[r2SCAN] Ce(CO3)2 [No. 122]: average Bader volume of Ce = 15.1 Å^3, average Bader volume of C = 3.2 Å^3, average Bader volume of O = 13.9 Å^3
[r2SCAN] Cs2BaPb4 [Cmcm]: average Bader volume of Cs = 45.0 Å^3, average Bader volume of Ba = 33.8 Å^3, average Bader volume of Pb = 49.3 Å^3